Ta2NbCN2 (Amm2)
functional: DFT (PBE)
density of states within about 0.2 eV of the Fermi level: 0.234 states/eV per atom
shear modulus (Hill average): 166.5 GPa
Young's modulus (Hill average): 419.3 GPa
Poisson's ratio (Hill average): 0.259
longitudinal speed of sound in a polycrystal: 6.632 km/s
transverse speed of sound in a polycrystal: 3.783 km/s

4H-SrMnO3 (P63/mmc)
functional: WC
remark: not the ground state
largest spin moment on one atom: 2.401 μB
experimental value: SrMnO3 (cubic perovskite, Pm-3m): ordered moment 2.6 μB (for Mn)

ordered Zr0.5Ti0.5Se2 (P2/m), neutral Zr antisite on the Ti site, pure-element reservoirs, 24-atom supercell
functional: PET-OMat-S (machine-learned potential)
remark: doubtful: it includes the strain energy of another functional's geometry
formation energy: -0.52 eV

GeSe2 (P-3m1), neutral O interstitial, 27-atom cell
functional: rev-vdW-DF2
remark: doubtful: the average over energy may be far from the value at the Fermi level itself, and can even change the other way
density of states within about 0.4 eV of the Fermi level: 0.298 states/eV per atom

Li2ScInO4 (I-4m2), (100) surface, 6.4 Å film
functional: DFT (PBEsol)
surface energy: 0.87 J/m2

Mn2ZnAl (P4/mmm), (110) surface, 7.7 Å film
functional: DFT-LDA
work function: 4.24 eV

GaAlNP (Pmn2_1)
functional: DFT (PBEsol)
elastic Debye temperature: 512.2 K

W3Ti2SiC6 (P-62m)
functional: MACE-MPA-0 (machine-learned potential)
remark: doubtful: the cell and its end members may not have kept one structure
energy of mixing from WSiC2 and WTiC2 in the P3m1 structure: 66.57 meV/atom

InPtZn (Imma)
functional: DFT (PBEsol)
computed band gap: 0.00 eV

Y2C2IBr (Cm), nanosheet, 1-layer slab
functional: DFT-LDA
remark: doubtful: it includes the strain energy of another functional's geometry
formation energy: -1.16 eV/atom

Te4Se5 (P1)
functional: DFT (PBE)
remark: doubtful
hole mass (harmonic mean over directions): 0.294 m_e

Th2Cu (I4/mcm), neutral Cu antisite on the Th site, 24-atom cell, Th-rich growth conditions
functional: r2SCAN meta-GGA
formation energy: 1.90 eV

ZrWC2, (11-20) surface slab, roughly 9 angstroms thick, using the ordered phase's crystallographic axes
functional: PW91
work function: 3.85 eV

YSc2In2N5 (Imm2)
functional: DFT (PBE)
remark: doubtful
mean electron effective mass: 0.89 m_e

MgPbSSe (R3m), (11-20) surface plane, 6.1 Å thick film
functional: PET-MAD-S 1.6 (machine-learned potential)
surface energy: 0.63 J/m2

ordered In0.25Ga0.75S, nanosheet
functional: PET-MAD-S 1.6 (machine-learned potential)
highest zone-centre vibration of the computed cell: 361.2 cm⁻¹
energy of mixing from GaS and InS as such sheets: 20.54 meV/atom